DFT results

Compound; System; Method; Remark; Result
aqueous conversion of [MoF3(OH)2(H2O)]⁻ (distorted octahedral, triplet) to [MoF3(OH)2]⁻ (trigonal bipyramidal, triplet); balancing H2O in the liquid state; ωB97M-V/SMD//B3LYP-D4 with no outer waters; not checked against measurements; standard free energy change ΔG° at 25 °C 5.9 kJ/mol
single Cu adatom on the Ta(110) surface alloy with 25 at.% Pb in the outermost layer; -; transition-state theory on PBEsol with r2SCAN+rVV10's prefactor; "not checked against measurements; the added element's arrangement is assumed"; "surface-diffusion hop rate per path, lowest-barrier direction, 25 °C 0.0048 s⁻¹; surface-diffusion hop rate per path, lowest-barrier direction, 100 °C 4.5 s⁻¹; surface-diffusion hop rate per path, lowest-barrier direction, 250 °C 11000 s⁻¹; surface-diffusion hop rate per path, lowest-barrier direction, 400 °C 800000 s⁻¹"
3C-SiC; Re_Si; r2SCAN meta-GGA; the spin is unsure; "number of singly occupied orbitals in the +3 charge state 0.0; number of singly occupied orbitals in the +2 charge state 1; number of singly occupied orbitals in the +1 charge state 2; number of singly occupied orbitals in the 0 charge state 1; Re site-projected magnetic moment inside the PAW augmentation sphere, defect charge +2 0.78 Bohr magnetons; Re site-projected magnetic moment inside the PAW augmentation sphere, defect charge +1 1.52 Bohr magnetons"
the reaction Rh(acac)(CO)2(g) + 3 (CH3)2NNH2(g) → Rh(s) + 3 CH3NCH2(g) + 3 HCN(g) + 4 CO(g) + 13/2 H2(g); acac: acetylacetonate; rev-vdW-DF2; this method missed its lab check, putting depositions too far uphill; "ΔE_elec of reaction 10.05 eV; Gibbs reaction energy at 200 °C, all gases at 1 bar each -0.53 eV; Gibbs reaction energy at 300 °C, all gases at 1 bar each -2.31 eV; Gibbs reaction energy at 400 °C, all gases at 1 bar each -4.11 eV"
amorphous oxide with a metal composition of In:Ga:Zn = 1:1:2; "Zn atom (bonded to 4 O; 2.99 Å from the defect) at interstitial H (charge -1; as H on metal; nearest metals Zn at 1.7 Å, Zn at 1.7 Å, Ga at 2.5 Å, Zn at 3.0 Å and Ga at 3.2 Å)"; r2SCAN meta-GGA; "such values missed their lab check; a learned potential made the glass; usually not the lowest form at this charge"; "⁶⁷Zn NQCC (C_Q) 23.9 MHz; EFG tensor asymmetry 0.46"
gallium zinc oxide (amorphous, 1 Ga per 1 Zn); "Ga atom (bonded to 5 O; 2.99 Å from the defect) at interstitial H (charge -1; as H on metal; nearest metals Zn at 1.6 Å, Ga at 2.2 Å, Ga at 2.4 Å, Ga at 2.9 Å and Ga at 3.0 Å)"; HSE06 on r2SCAN geometries; "such values missed their lab check; a learned potential made the glass; usually not the lowest form at this charge; the sign means little, as η is near 1"; ⁷¹Ga NMR quadrupolar coupling parameter C_Q -18.7 MHz
bare Cu2O(111); reaction SiMe3(NMe2) → SiMe3* + NMe2* (dissociative adsorption), 1.24 nm² cell; HSE06-D3(BJ)//r2SCAN+rVV10; "not checked against measurements; the reference surface relaxed to a lower form"; "adsorption energy before reaction, E(adsorbed) − E(separated) -1.81 eV; E(product) − E(separated reactants) -1.43 eV; reaction energy at the most stable site found, from separated reactants to product -0.79 eV"
adsorbate-free W(110) surface; ordered monolayer of the phosphonic acid C10H6F17O3P (R-PO(OH)2 → RPO3* + H2, R = 1H,1H,2H,2H-perfluorodecyl), areal density 3.54 nm⁻², 1-molecule supercell; rev-vdW-DF2; "this kind of calculation missed its lab check; such tilts were far too large"; θ_tilt of the chains (vs surface normal) 31 °
the reaction MoI4(g) + 3 SiH3N(CH3)2(g) → MoSi2(s) + SiI4(g) + 3 CH3NCH2(g) + 6 H2(g); -; RPBE//rev-vdW-DF2; this method missed its lab check, putting depositions too far uphill; "ΔE_elec of reaction 0.98 eV; Gibbs reaction energy at 200 °C, all gases at 1 bar each -2.94 eV; Gibbs reaction energy at 300 °C, all gases at 1 bar each -3.61 eV; Gibbs reaction energy at 400 °C, all gases at 1 bar each -4.28 eV"
Dy-doped wurtzite GaN with Dy on 16.7% of cation sites; cell relaxed to zero stress, single Ga40Dy8N48 SQS, all units switched together via the layered hexagonal phase; DFT (PBEsol); not checked against measurements; "ΔEsw (switching barrier) 339.1 meV per formula unit; ΔE between final and initial polarization states, E_final − E_initial, with dopants kept on their original sites 2.8 meV per formula unit; spontaneous polarization Ps (half the switched charge along c) 121.0 μC/cm2"
neutral C atom interacting with a neutral Fe atom in vacuum; lowest electronic state found, head-on collision, vs. center-of-mass energy; scalar-relativistic CCSD(T); not checked against measurements; "internuclear separation at closest approach for E = 1 eV 1.206 Å; internuclear separation at closest approach for E = 3 eV 1.153 Å; internuclear separation at closest approach for E = 10 eV 1.036 Å; internuclear separation at closest approach for E = 30 eV 0.881 Å; internuclear separation at closest approach for E = 100 eV 0.692 Å; internuclear separation at closest approach for E = 300 eV 0.520 Å"
gaseous acnac⁺; singlet, rearranged, cation of: the neutral radical of the 4-methylamino-3-penten-2-onato ligand; ωB97X-D3(BJ); -; "Hirshfeld charge on N 0.07 e; Hirshfeld charge on O 0.02 e"
Sc-doped wurtzite AlN with Sc on 12.5% of cation sites; cell relaxed to zero stress, single Al42Sc6N48 SQS, all units switched together via the layered hexagonal phase; DFT (PBEsol); not checked against measurements; "ΔEsw (switching barrier) 131.9 meV per formula unit; ΔE between final and initial polarization states, E_final − E_initial, with dopants kept on their original sites 1.0 meV per formula unit"
Ga substituting for Al near the a-Al2O3/a-InGaZn4O7 interface; 5.2 Å into the amorphous Al2O3 from interface 1, at a site bonded to 4 O, Fermi level at the VBM of amorphous InGaZn4O7, against α-Ga and fcc Al; HSE06 hybrid DFT; "one site in one model; a hybrid's energy for a metal is a doubtful reference; not checked against measurements"; E_f (q = 0) 2.91 eV
gaseous PbOF; name: fluorooxolead; ωB97X-D3(BJ); -; "harmonic normal-mode frequency no. 1 of 3 counted from the lowest 149 cm-1; harmonic normal-mode frequency no. 2 of 3 counted from the lowest 526 cm-1; harmonic normal-mode frequency no. 3 of 3 counted from the lowest 546 cm-1"
rutile modification of TiO2; (100) film at 25% of the full misfit strain on WO2, space group C2; DFT (PBEsol); "not checked against measurements; its symmetry isn't settled"; "ΔE_strain relative to the unstrained structure 9.8 meV per formula unit; avg. in-plane stress (tensile +, compressive −) -1.9 GPa; in-plane strain imposed via the basal lattice parameter (positive = tensile) 1.62 %; in-plane strain ε∥ applied via c (> 0 for tension) -1.45 %"
β-Si3N4(0001) covered with NH2 (6.0 nm⁻²) and NH (6.0 nm⁻²); gain peak (mostly the wag of NH2 bonded to Mo and Si) in the infrared difference spectrum (after less before, reacting groups only, field normal to the surface, 20 cm-1 line width) of the step Mo(CO)6 → Mo(CO)5* + CO, cell area 1.5 nm²; r2SCAN+rVV10; "not checked against measurements; the product may have lower forms"; IR band strength gained per cell, quoted for a single line with the same peak height 48 km/mol
atomic O adsorbed on α-quartz SiO2(10-10) with 7.6 vicinal silanols per nm²; coverage 0.76 per nm², reacted: O2H (with OH from the surface, on Si); RPBE-D3//r2SCAN+rVV10; "the same calculation in r2SCAN+rVV10 missed its lab check; other products may be lower"; adsorption energy of the reacted state relative to the gas-phase molecule (negative if exothermic) -1.57 eV
CH3CHC_ads → CH2CHC_ads + H_ads on aluminum-terminated Al3Ti(110); -; harmonic transition-state theory on r2SCAN+rVV10//rev-vdW-DF2; the same calculation in rev-vdW-DF2 missed its lab check on barriers; "base-10 logarithm of the forward reaction rate constant in s⁻¹ at 200 °C -0.4; base-10 logarithm of the forward reaction rate constant in s⁻¹ at 300 °C 2.0; base-10 logarithm of the forward reaction rate constant in s⁻¹ at 400 °C 3.7; log₁₀(k_−1/s⁻¹), reverse step, per site with θ = 1 for each reacting adsorbate, T = 300 °C 4.3"
zinc-blende GeSi; La_Ge; r2SCAN meta-GGA; -; "net atomic charge of La from Bader analysis, defect charge state +1 1.44 e; net atomic charge of La from Bader analysis, defect charge state 0 1.43 e; net atomic charge of La from Bader analysis, defect charge state -1 1.43 e"
TS2 structure for aqueous-phase Si–O scission of Si(OSiH3)2(OCH3)-OSiH3 (a molecular model of SiO2) by the OH⁻ anion; "3 further explicit waters, etchant at 1 mol/L, associative path; at this point: Si-O breaks"; ωB97M-V/SMD//B3LYP-D4; -; "Wiberg bond index of the Si–O bond to the leaving group 0.18; IAO partial charge of the central Si 1.88 e; intrinsic atomic orbital (IAO) charge of the departing oxygen -1.04 e"
post-perovskite NaIrO3; after r2SCAN structural relaxation, unit cell with a < c < b; HSE06 hybrid DFT; -; mean Fermi velocity vF 4.31 ×10⁵ m/s
chlorinated α-Al2O3(0001), with 5.1 terminal Cl and 5.1 bridging OH per nm²; etch step *AlCl + *OH + HCl(g) → *AlCl-Cl + H2O(g) (HCl turning OH into H2O), 1.37 nm² surface cell; rev-vdW-DF2//r2SCAN+rVV10; not checked against measurements; "E_ads of the reactant prior to reaction (more negative = stronger binding) -0.17 eV; energy of reaction between the separated reactants and the separated products 1.07 eV"
polar Pca2₁ phase of ZrO2 with 18.8 cat.% Sm and compensating vacancies on 4.69% of O sites; cell and ions relaxed to zero stress, single Zr26Sm6O61 SQS cell, single-domain state, 1 along the long axis, 3 along P measured from the fluorite phase; r2SCAN meta-GGA; "not checked against measurements; the polar phase is strongly distorted"; "e33 -0.05 C/m2; e31 -0.50 C/m2; e32 -0.68 C/m2; e15 0.14 C/m2; e24 0.62 C/m2"